Calculated properties

Crystal  Symmetry  System  Method  Remark  Highest-frequency Γ mode without LO–TO splitting [cm^-1]
RbHS  Cmcm  +2% biaxial strain in the (001) plane  GGA-PBEsol  without LO-TO splitting  2543
InAl2P2As  Cm  -  GGA-PBEsol  without LO-TO splitting  435
InSnSb  P3m1  -  HSEsol  without LO-TO splitting  131
inverse perovskite La3InO  -  +2.25% axial strain along [110] at fixed cross-section  GGA-PBEsol  without LO-TO splitting  347